At the B3LYP level, Zn₁₆CO₁₅ in Cm shows a theoretical energy gap of 2.00 eV. According to r²SCAN, orthorhombic Sr₂Ge in Pnma has a bulk modulus of 30 GPa. At the RPBE level, the (100) facet of BiInS₂ in P2₁/m (remark: relaxed again to a volume 10% larger than its try's) shows a RPBE-calculated hydrogen adsorption energy ΔE_H* of 0.47 eV. At the r²SCAN level, a neutral missing selenium atom in BiAl₂Se₄ in P4/nnc shows a M_tot(with vacancy) − M_tot(pristine) of 0.00 μ_B. At the HSE level, MgGaO(BO₃) in Pnma shows an average volume per atom of 9.4 Å³/atom. At the r²SCAN level, the (010) facet of Ag₆Mo₁₀O₃₃ in P-1 shows an ionization potential (IP) of 6.55 eV. At the r²SCAN+rVV10 level, Tl₂SrO₂ in R-3m shows a net spin moment of 0.00 μB per atom. At the r²SCAN+rVV10 level, the (11-22) facet of BiAlTeO₆ in P312 shows an E_vac − E_VBM (semilocal DFT) of 6.71 eV and an electron affinity at the semilocal level of 3.62 eV. At the HSE06+D3 level, chalcopyrite ZnGeAs₂ in I-42d shows a formation energy per atom of -0.18 eV/atom. Measurements on it find a formation enthalpy of -73.2 kJ/mol. According to r²SCAN, Fe3Co4Ge in P4/mmm has a formation energy per atom of -0.21 eV/atom. At the GGA-PBEsol level, Ra3LaO4 in C2/m shows an average volume per atom of 20.8 Å³/atom. According to r²SCAN+rVV10, KGaH4P4O14 in P-1 has a formation energy per atom of -2.09 eV/atom.